First-principles data

| Crystal | Symmetry | System | Theory | Remark | Ballistic conductance per width [G₀/nm] | Ballistic conductance per cross-sectional area [×10¹⁵ S/m²] | Ratio to the bulk's ballistic conductance per area | Ratio to the bulk's conductivity (at the same constant relaxation time) | Share of the ballistic conductance in the majority spin channel [%] |
|---|---|---|---|---|---|---|---|---|---|
| Rh | Fm-3m | free-standing 1.76 nm thick (111) film, 8 atomic layers, with 8 N atoms/nm² adsorbed in an ordered layer on the top face, 300 K, current along [10-1] | r2SCAN | not checked against measurements; magnetic here, unlike the bulk, perhaps spuriously; functionals differ widely on its moments; the adsorbed layer is unstable against desorbing as molecules | 34.6 | 1.53 | 0.660 | 0.438 | 49 |